Simulation summary

With GGA-PBE, we obtain for monoclinic AlGaO3(100) (space group C2/m, No. 12) (5.2 Å thin film) an avg. NN distance rNN of 1.853 Å, a vertical distance between the film's topmost and bottommost nuclei of 3.879 Å and a shortest interatomic distance of 1.770 Å.